Crystal & Space group & Case & Theory & Calculated VBM–CBM gap [eV] \\
\hline
BVO4 & Cmmm & at 15 GPa & r2SCAN meta-GGA & 0.00 \\